1. adsorbate-free Sc₂O₃(111) (bixbyite), ligand transfer O* + SO2Cl2 → O-SO2Cl* + Cl*, which hands Cl to a top Sc atom (originally bonded to 5 O), 1.67 nm² cell: r²SCAN+rVV10 (remark: not checked against measurements; the ligand ends on another atom) reaction energy (from the separated reactants to the product) -3.30 eV, reaction energy (from the separated reactants to the product, at the best site found) -3.60 eV
2. Ni(CO)₄(ads) → Ni(CO)₃(ads) + CO(ads) on NiSi₂(111) (Si termination, Si precoverage 15.6 nm⁻²), 1.15 nm² cell: rev-vdW-DF2 (remark: this method puts whole depositions too far uphill) reaction energy (each species adsorbed separately) 0.10 eV
3. reaction Si2H6* → 2 SiH3* on Co/Si-terminated CoSi(100) precovered with 1.9 (EtCp) per nm², 1.56 nm² cell: RPBE//rev-vdW-DF2 (remark: not checked against measurements; it may split as it lands) reaction energy (each species adsorbed separately) -0.16 eV
4. otherwise clean silicon (001)-(2×1) surface, reaction SiHCl2* → SiHCl* + Cl* (decomposition of an adsorbed fragment; the group's Cl moves to a surface Si atom that is three or more bonds from its site, and its Si atom bonds to a surface Si atom that is two bonds from its site) at the two atoms of one dimer (Si-SiHCl2 and Si-H), 2.36 nm² cell: rev-vdW-DF2//r²SCAN+rVV10 (remark: not checked against measurements; a state with two lone dangling bonds may have a lower, spin-polarized form; the reference surface relaxed to a lower form) reaction energy -0.28 eV
5. β-Si₃N₄(0001) with 6.0 surface NH₂ and 6.0 surface NH species per square nanometre, reaction N-SiHCl2* + NH2 → N-SiHCl(NH2)* + Cl (ligand's substitution by a radical; following N-H* + SiHCl3 → N-SiHCl2* + HCl; the grafted Si is bonded to one NH of the surface), 1.50 nm² cell: HSE06-D3(BJ)//r²SCAN+rVV10 with a CCSD(T) cluster correction (remark: not checked against measurements) reaction energy (from the separated reactants to the separated products) 0.04 eV
6. CHCHNCH(ads) → CHCHN(ads) + CH(ads) on NiAl(100) with Al termination: r²SCAN+rVV10//rev-vdW-DF2 (remark: not checked against measurements) reaction energy (each species adsorbed separately) -1.29 eV
7. the reaction SiH3CH3* → SiH2CH3* + H* on Ni-terminated δ-Ni2Si(100) (axes b < a < c) precovered with 5.7 CO per nm², 1.05 nm² cell: RPBE//rev-vdW-DF2 (remark: not checked against measurements; the layer rearranges into a higher form than its reference, and a lower one may exist) reaction energy (each species adsorbed separately) 0.14 eV
8. Si₂N₂O (amorphous, surface groups per nm²: 1.7 NH₂, 3.4 OH, 3.4 NH), etch step (*N)(*O)2Si(OH) + H2O(g) + H2O(g) → (*O)2Si(OH)2 + *NH + H2O(g) (H2O breaking the Si-N back bond, with a second H2O as the proton's relay), at the Si that starts bonded to O at 1.62, O at 1.63, O at 1.63 and N at 1.71 Å, whose 1.71 Å bond breaks, 1.18 nm² cell: HSE06-D3(BJ)//r²SCAN+rVV10 (remark: not checked against measurements; its edge-sharing tetrahedra may be unusually reactive; one patch of a glass that a learned potential made; one site of one small amorphous model; the surface is metastable, as it has a lower form) reaction energy (from the separated reactants to the separated products) -0.25 eV, reaction energy (from the separated reactants to the adsorbed products, before desorption) -0.84 eV, desorption energy of the gaseous product 0.59 eV
9. reaction Ir(C2H4)2(acac)* + O* → Ir(CH3C(O)CHC(CH2)O)(C2H4)2* + OH* on Ir(100), acac: acetylacetonate: RPBE//rev-vdW-DF2 (remark: this method puts whole depositions too far uphill; a bond is so stretched that an adsorbate may be little more than its pieces) reaction energy (each species adsorbed separately) -0.99 eV
10. the reaction Al(C2H5)3Cl* → Al(C2H5)2Cl* + C2H5* on Al-terminated Ni2Al3(10-11): RPBE//rev-vdW-DF2 (remark: this method puts whole depositions too far uphill) reaction energy (each species adsorbed separately) -0.76 eV
11. defective α-AlF₃(011̄2) surface with one AlF₃ added as an ad-unit, ligand transfer F* + Al(NMe2)3 → NMe2* + AlF(NMe2)2, which hands NMe2 to the added Al atom (originally bonded to 5 F), 1.92 nm² cell: ωB97M-V//r²SCAN+rVV10 (remark: not checked against measurements; the product has a lower form) reaction energy (from the most strongly bound state found to the separated products) 2.95 eV
12. CH₃CH₂OH(ads) → CH₂CH₂OH(ads) + H(ads) on Rh(111) at a F precoverage of 9.9 nm⁻², 1.01 nm² cell: RPBE//rev-vdW-DF2 (remark: not checked against measurements) reaction energy (each species adsorbed separately) 1.14 eV
13. reaction Hf(MeCp)(NH3)* → Hf(MeCp)(NH2)* + H* on Hf/N-terminated HfN(100): rev-vdW-DF2 (remark: this method puts whole depositions too far uphill) reaction energy (each species adsorbed separately) -1.89 eV
14. AlN(101̄0) (clean surface), etch step SOCl2(g) → Cl (on 1 Al) + SOCl (on 1 Al and 1 N), with the surface's Al-N formed, and Al-N parted (SOCl2 breaking its S-Cl bond), 0.93 nm² cell: rev-vdW-DF2//r²SCAN+rVV10 (remark: not checked against measurements; a lower product lies off this path; crowded by its periodic images) reaction energy (from the separated reactants to the product) -4.51 eV
15. the reaction Ta(CH3)NCl2* → Ta(CH3)Cl2* + N* on N-terminated ε-TaN(10-11): r²SCAN+rVV10//rev-vdW-DF2 (remark: this method puts whole depositions too far uphill) reaction energy (each species adsorbed separately) 0.80 eV
16. formation of HCO* and H* from HCHO* on the Ru(0001) slab with EtCp preadsorbed at a surface density of 1.9 nm⁻², 1.59 nm² cell: rev-vdW-DF2 (remark: not checked against measurements; an adsorbed state may be short-lived) reaction energy (each species adsorbed separately) -0.29 eV
17. amorphous GeO2, reaction Ge-O + HBr → Ge-Br + H-O of one molecule with one Ge-O bond, at one 1.75 Å bond picked for a low transition state, with the attacked Ge bonded to 4 O, and the leaving O to 2 Ge at an angle of 127° to the bond: r²SCAN+rVV10 (remark: this method missed its lab check on reaction energies; a learned potential made the glass) reaction energy (from the free gas and the empty glass, negative if favourable) -0.90 eV
18. amorphous SiOCN containing 11 atomic percent hydrogen (modeled as Si₄₀O₄₀N₁₈C₁₀H₁₄), reaction Si-N + CH3OH → Si-OCH3 + H-N of one molecule with one Si-N bond, at one 1.74 Å bond picked for a low transition state, with the attacked Si bonded to 1 O and 3 N, and the leaving N to 3 Si at angles of 110° and 115° to the bond: r²SCAN+rVV10 (remark: this method missed its lab check on reaction energies; the glass is a bond-switching model; the attacked bond doesn't fully break) reaction energy (from the free gas and the empty glass, negative if favourable) -0.25 eV
19. reaction Co(EtCp)* + H* → Co* + EtCpH* on Co/Si-terminated CoSi2(110), EtCpH: 1-ethylcyclopentadiene: r²SCAN+rVV10//rev-vdW-DF2 (remark: this method puts whole depositions too far uphill) reaction energy (each species adsorbed separately) -0.55 eV
20. reaction Ti(CH3CH(CH3)O)2* → Ti(CH3CH(CH2)O)(CH3CH(CH3)O)* + H* on Si/Ti-terminated Ti5Si3(0001): RPBE//rev-vdW-DF2 (remark: this method puts whole depositions too far uphill; the program warned about an electronic state) reaction energy (each species adsorbed separately) -1.03 eV
21. amorphous La2Si2O7, reaction La-O + H2S → La-SH + H-O of one molecule with one La-O bond, mean over 2 typical bonds: r²SCAN on r²SCAN+rVV10 geometries (remark: the same calculation in r2SCAN+rVV10 missed its lab check on reaction energies; a learned potential made the glass; the search is unsure in glasses with a metal; at some sites the attacked bond doesn't fully break) reaction energy (from the free gas and the empty glass, negative if favourable) 1.41 eV
22. cyclo[CH₂CH₂CH₂CHCH]* + * → cyclo[CH₂CH₂CHCHCH]* + H* on Al/Cu-terminated CuAl(001) of the η2 phase, Miller indices referred to axes with b < c < a: rev-vdW-DF2 (remark: not checked against measurements) reaction energy (each species adsorbed separately) 0.27 eV
23. the reaction AlH(CH3)2* → Al(CH3)2* + H* on Al/Sc-terminated Al3Sc(111) precovered with 5.2 I per nm², 1.16 nm² cell: RPBE//rev-vdW-DF2 (remark: this method puts whole depositions too far uphill; an adsorbed state may be short-lived; the layer rearranges into a higher form than its reference, and a lower one may exist) reaction energy (each species adsorbed separately) -0.17 eV
24. uncovered Ta(110) surface, reaction F* + H* → HF (ligand's removal by adsorbed hydrogen; following HF → F* + H*), 1.23 nm² cell: rev-vdW-DF2//r²SCAN+rVV10 (remark: not checked against measurements) reaction energy (to the separated products) 2.86 eV, reaction energy (to the adsorbed products, before desorption) 2.56 eV, desorption energy of the gaseous product 0.30 eV